Computed values

When interstitial Pt in Dy2O3 (Ia-3) is calculated with DFT (r2SCAN), the Bader charge of the Pt atom in charge state +4 is 1.28 e, the Bader charge of the Pt atom in charge state +3 is 0.92 e, the Bader charge of the Pt atom in charge state +2 is 0.62 e, the Bader charge of the Pt atom in charge state 0 is -0.22 e and the Bader charge of the Pt atom in charge state -2 is -1.22 e.